Simulation summary

Task: estimate the MACE-MPA-0 (machine-learned potential) result for LuSc3O6 (lutetium scandium oxide) (space group R3).
Answer: bulk modulus B0 164 GPa

Task: estimate the PET-OMat-S (machine-learned potential) result for K2ZrWO6 (space group P4/mmm).
Answer: bulk modulus B0 146 GPa